DFT results

- SrZrPt2Bi2 in R3m, #160: PET-MAD-S 1.6 (machine-learned potential) average volume per atom 26.1 Å^3/atom
- ordered Sr0.5Ca0.5TiO3 in I-42m, #121: PBEsol average volume per atom 11.4 Å^3/atom
- ZrBeSi in P6_3/mmc, #194, +1.5% isotropic strain within the (10-10) plane: WC average volume per atom 14.6 Å^3/atom
- TiWAg2S4 in P3m1, at 1 GPa: MACE-MPA-0 (machine-learned potential) average volume per atom 18.3 Å^3/atom
- Au4GaPb in R3, #146: PET-OMat-S (machine-learned potential) average volume per atom 20.7 Å^3/atom
- HfMoO4 in P2_1, #4: LDA average volume per atom 10.5 Å^3/atom
- Bi5SbSe4Te5 in Cm, +2.4% biaxial strain in the (001) plane: SevenNet-l3i5+D3(BJ) (machine-learned potential) average volume per atom 31.3 Å^3/atom
- TiMoH in Amm2, #38, -2.4% isotropic strain within the (001) plane: PET-OMat-S (machine-learned potential) average volume per atom 11.4 Å^3/atom